DFT results

compound & space group & theory & result \\
\hline
Mg2SnSiP4 & I-4 & G0W0 with spin-orbit coupling & theoretical electronic band gap 2.56 eV \\
Hf3ZrN4 (hafnium zirconium nitride) & P63/mmc, No. 194 & the Boltzmann equation for a metal (r²SCAN, scaled by Ziman's formula, with PBEsol's spin-orbit correction) & r2SCAN Ziman electron-phonon resistivity at 77 K, SOC-corrected where applicable 6.60 μΩ-cm \\